Computed values

1. β-Si3N4(0001) with 6.0 NH2 and 6.0 NH per nm², reaction N-SiH2(NMe2)* + NH3 → N-SiH2(NH2)* + HNMe2 (co-reactant's ligand exchange; following N-H* + SiH2(NMe2)2 → N-SiH2(NMe2)* + HNMe2; the grafted Si is bonded to one NH of the surface), 1.50 nm² cell: HSE06-D3(BJ)//r²SCAN+rVV10 (remark: not checked against measurements) adsorption energy prior to reaction (negative values indicate binding) -0.29 eV, reaction energy with reactants and products at infinite separation 0.12 eV, ΔE (separated reactants → adsorbed products, before desorption) -0.13 eV, ΔE_des (gaseous product) 0.25 eV
2. (101) surface of α-cristobalite SiO2 with a single-silanol density of 4.9 nm⁻², etch step (*CH2)SiF(CH3)2 + HF(g) → *CH3 + SiF2(CH3)2(g) (HF breaking the last Si-C back bond), 1.63 nm² cell: r²SCAN+rVV10 (remark: not checked against measurements) pre-reaction adsorption energy (negative = favorable) -0.38 eV, ΔE_rxn with reactants and products at infinite separation -1.17 eV, energy of the adsorbed products relative to the separated reactants -1.59 eV, E_des of the gaseous product 0.42 eV
3. Cl-terminated Ge(111), reaction BH3(g) + Cl* → BH2* + HCl(g) (exchange with a surface group; the two bonds swap partners) at a surface Ge atom, 1.25 nm² cell: r²SCAN+rVV10 (remark: not checked against measurements) adsorption energy prior to reaction, negative for binding -0.25 eV, energy of the separated products relative to the separated reactants 0.31 eV, reaction energy ΔE, separated reactants → adsorbed products (before desorption) 0.17 eV, energy required to desorb the gaseous product 0.14 eV
4. unpassivated Si(111)-2×2 with adatoms and rest atoms, etch step CH2F2(g) → CH2F (on 1 Si) + F (on 1 Si) (CH2F2 breaking its C-F bond), 1.54 nm² cell: HSE06-D3(BJ)//r²SCAN+rVV10 (remark: not checked against measurements) pre-reaction adsorption energy, negative for a bound state -0.26 eV, reaction energy with the separated reactants as the zero of energy -3.30 eV
5. bare α-Al2O3(0001), reaction Ti(OiPr)4 → Ti(OiPr)3* + OiPr* (dissociative adsorption), 1.37 nm² cell: r²SCAN+rVV10 (remark: not checked against measurements) adsorption energy prior to reaction (negative values indicate binding) -5.62 eV, E_rxn of the product vs. separated reactants -5.80 eV, reaction energy referenced to the separated reactants, for the most favorable site found -5.91 eV
6. fluorinated m-HfO2(-111), F areal density 18.3 × 10¹⁴ cm⁻², ligand transfer F* + Htfac → tfac* + HF (tfac = trifluoroacetylacetonate), which hands tfac to a top Hf atom (originally bonded to 5 F and 3 O), 1.31 nm² cell: RPBE//r²SCAN+rVV10 (remark: not checked against measurements; the starting site has a lower form; the surface is metastable, as it has a lower form) pre-reaction adsorption energy, negative for a bound state 0.53 eV, ΔE (separated reactants → separated products) 0.97 eV, reaction energy before product desorption, relative to the separated reactants 2.36 eV
7. Si0.5Ge0.5(100)-(2×1), with one Cl on each dimer atom, etch step Cl2(g) → Cl (held as an anion, near the surface but with no covalent bond to it) + Cl (on the site's own Ge and its neighbour Si), with the surface's Ge-Si (the named bond) parted (the first reaction of Cl2 near the Ge-Si dimer bond of (*Si)2(*SiCl)GeCl), near the site: one Si atom starts bonded to Cl at 2.04, Ge at 2.38, Ge at 2.39, Ge at 2.46 Å, 1.22 nm² cell: rev-vdW-DF2//r²SCAN+rVV10 (remark: not checked against measurements; one random arrangement of the alloy) pre-reaction adsorption energy, negative for a bound state -0.19 eV, reaction energy with the separated reactants as the zero of energy -0.25 eV